Calculated properties

crystal	space group	method	mean atomic volume [Å^3/atom]
Cm2SiBr2	P-3m1, trigonal	r2SCAN+rVV10	30